Simulation summary

[SevenNet-l3i5 (machine-learned potential)] AlInGaN3 (I4mm, tetragonal): stiffness matrix element C44 = 75.74 GPa, Poisson's ratio (Hill) = 0.315, polycrystalline longitudinal sound velocity = 6.604 km/s, isotropic aggregate V_S = 3.433 km/s, Debye temperature from elastic constants = 509.1 K
[GFN1-xTB (tight binding)] InGaAs2 (P3m1): atomic volume = 25.2 Å^3/atom